C3H4LiN7O (space group P-1) by r2SCAN+rVV10 shifted to the HSE06 gap → n(0) 1.72, ε∞ 2.95, index of refraction n for 589 nm light 1.75, zero-frequency electronic birefringence Δn(0) 0.408, birefringence at 589 nm 0.440, constringence 35
BiUSe4 (space group C2/m) by r2SCAN+rVV10 shifted to the HSE06 gap → n(0) 3.04, ε∞ 9.24, index of refraction n for 589 nm light 3.66, zero-frequency electronic birefringence Δn(0) 0.551, birefringence at 589 nm 0.822, optical absorption edge at 1 μm⁻¹ (direct transitions only) 1.82 eV
CsKCa2Bi2 (space group P4mm) by r2SCAN shifted to the HSE06 gap with spin–orbit coupling → n(0) 2.67, ε∞ 7.13, index of refraction n for 589 nm light 3.39, zero-frequency electronic birefringence Δn(0) 0.033, birefringence at 589 nm 0.030, optical absorption edge at 1 μm⁻¹ (direct transitions only) 1.39 eV
ScTaPt2Sn2 (space group Pmn2_1) by r2SCAN shifted to the HSE06 gap → n(0) 3.96, ε∞ 15.7, index of refraction n for 589 nm light 5.61, zero-frequency electronic birefringence Δn(0) 0.011, birefringence at 589 nm 0.467, optical absorption edge at 1 μm⁻¹ (direct transitions only) 1.81 eV
AlI2Cl (space group Cm) by r2SCAN+rVV10 shifted to the HSE06 gap → n(0) 1.91, ε∞ 3.64, index of refraction n for 589 nm light 1.96, zero-frequency electronic birefringence Δn(0) 0.091, birefringence at 589 nm 0.104, constringence 24
Ag2ScCl5 (space group Cmcm) by r2SCAN+rVV10 shifted to the HSE06 gap → n(0) 1.85, ε∞ 3.41, index of refraction n for 589 nm light 1.89, zero-frequency electronic birefringence Δn(0) 0.025, birefringence at 589 nm 0.031, constringence 26
Ba8Ga10O5(BO3)12 (space group P-1) by r2SCAN shifted to the HSE06 gap → n(0) 1.69, ε∞ 2.85, index of refraction n for 589 nm light 1.70, zero-frequency electronic birefringence Δn(0) 0.050, birefringence at 589 nm 0.053, constringence 60
NaCdVCl6 (space group P-31c) by r2SCAN+U+rVV10 shifted to the HSE06 gap → n(0) 1.81, ε∞ 3.29, index of refraction n for 589 nm light 1.86, zero-frequency electronic birefringence Δn(0) 0.038, birefringence at 589 nm 0.043, constringence 24
Cu5MnBr12 (space group C2/m) by r2SCAN+U+rVV10 shifted to the HSE06 gap → n(0) 2.38, ε∞ 5.65, index of refraction n for 589 nm light 2.84, zero-frequency electronic birefringence Δn(0) 0.765, birefringence at 589 nm 1.420, optical absorption edge at 1 μm⁻¹ (direct transitions only) 1.61 eV
Na2PbMgF6 (space group R3) by r2SCAN shifted to the HSE06 gap with spin–orbit coupling → n(0) 1.54, ε∞ 2.37, index of refraction n for 589 nm light 1.56, zero-frequency electronic birefringence Δn(0) 0.006, birefringence at 589 nm 0.005, constringence 38
Cs3Ce2TbS6 (space group C2/m) by r2SCAN+rVV10 shifted to the HSE06 gap → n(0) 2.02, ε∞ 4.06, index of refraction n for 589 nm light 2.07, zero-frequency electronic birefringence Δn(0) 0.062, birefringence at 589 nm 0.072, constringence 24
MoO2ICl (space group Cc) by r2SCAN+rVV10 shifted to the HSE06 gap → n(0) 3.27, ε∞ 10.7, index of refraction n for 589 nm light 2.09, zero-frequency electronic birefringence Δn(0) 1.687, birefringence at 589 nm 1.742, optical absorption edge at 1 μm⁻¹ (direct transitions only) 1.22 eV
K2(O2)Cl2 (space group P-3m1) by r2SCAN+rVV10 shifted to the HSE06 gap → n(0) 1.53, ε∞ 2.34, index of refraction n for 589 nm light 1.56, zero-frequency electronic birefringence Δn(0) 0.057, birefringence at 589 nm 0.051, constringence 21
C12H12CdCl2N2O2 (space group P-1) by r2SCAN+rVV10 shifted to the HSE06 gap → n(0) 1.85, ε∞ 3.44, index of refraction n for 589 nm light 1.91, zero-frequency electronic birefringence Δn(0) 0.379, birefringence at 589 nm 0.458, constringence 18
CaRhF6 (space group C2/m) by r2SCAN shifted to the HSE06 gap → n(0) 1.56, ε∞ 2.45, index of refraction n for 589 nm light 1.61, zero-frequency electronic birefringence Δn(0) 0.058, birefringence at 589 nm 0.090, optical absorption edge at 1 μm⁻¹ (direct transitions only) 2.36 eV
Ba2(OH)2IBr (space group P3m1) by r2SCAN shifted to the HSE06 gap with spin–orbit coupling → n(0) 1.77, ε∞ 3.12, index of refraction n for 589 nm light 1.80, zero-frequency electronic birefringence Δn(0) 0.032, birefringence at 589 nm 0.033, constringence 32
CsZnScS3 (space group Cmcm) by r2SCAN+rVV10 shifted to the HSE06 gap → n(0) 2.25, ε∞ 5.05, index of refraction n for 589 nm light 2.36, zero-frequency electronic birefringence Δn(0) 0.126, birefringence at 589 nm 0.164, constringence 14
CaB4O6F2 (space group P-1) by r2SCAN shifted to the HSE06 gap → n(0) 1.49, ε∞ 2.22, index of refraction n for 589 nm light 1.50, zero-frequency electronic birefringence Δn(0) 0.076, birefringence at 589 nm 0.078, constringence 91
In2Te2Se (space group I41md) by r2SCAN+rVV10 shifted to the HSE06 gap → n(0) 2.52, ε∞ 6.34, index of refraction n for 589 nm light 2.90, zero-frequency electronic birefringence Δn(0) 0.020, birefringence at 589 nm 0.197, optical absorption edge at 1 μm⁻¹ (direct transitions only) 1.97 eV
C15H17N3O3 (space group P-1) by r2SCAN+rVV10 shifted to the HSE06 gap → n(0) 1.73, ε∞ 2.98, index of refraction n for 589 nm light 1.76, zero-frequency electronic birefringence Δn(0) 0.217, birefringence at 589 nm 0.244, constringence 26
Sr2ScInSe5 (space group Cmc2_1) by r2SCAN+rVV10 shifted to the HSE06 gap → n(0) 2.56, ε∞ 6.56, index of refraction n for 589 nm light 2.81, zero-frequency electronic birefringence Δn(0) 0.066, birefringence at 589 nm 0.113, optical absorption edge at 1 μm⁻¹ (direct transitions only) 2.40 eV
VSbO5 (space group C2/c) by r2SCAN shifted to the HSE06 gap → n(0) 1.97, ε∞ 3.86, index of refraction n for 589 nm light 2.03, zero-frequency electronic birefringence Δn(0) 0.087, birefringence at 589 nm 0.101, constringence 22
CsNO2 (space group P3_121) by r2SCAN shifted to the HSE06 gap → n(0) 1.60, ε∞ 2.55, index of refraction n for 589 nm light 1.62, zero-frequency electronic birefringence Δn(0) 0.125, birefringence at 589 nm 0.136, constringence 43
MgGaVO4 (space group Imma) by r2SCAN+U shifted to the HSE06 gap → n(0) 1.91, ε∞ 3.66, index of refraction n for 589 nm light 1.95, zero-frequency electronic birefringence Δn(0) 0.073, birefringence at 589 nm 0.081, constringence 34